Simulation summary

## Sr2Mg6Zn [C2/m]
r2SCAN results
K_0: 30 GPa

## Ba2MgIn2Sb4 [C2/m]
r2SCAN+rVV10 results
formation energy from the elements: -0.72 eV atom⁻¹

## CeGd3S4 [C2/m]
r2SCAN results
formation energy from the elements: -2.29 eV atom⁻¹

## Ca3Ga5Al6 [Pmmn]
r2SCAN results
maximum ρλ over the transport axes: 75.1 ×10⁻¹⁶ Ω m²